Y2Sc2AlIn3N8 (space group P2, No. 3) by PET-OMAD-S (machine-learned potential) => maximum zone-centre phonon frequency ω_max of the modelled cell 659.5 cm^-1
Li8SeS3 (space group Pm-3m) by PBE => polycrystalline longitudinal sound velocity 6.363 km/s, S-wave velocity of the polycrystalline material 3.961 km/s, Debye temperature Θ_D from the average sound velocity 514.9 K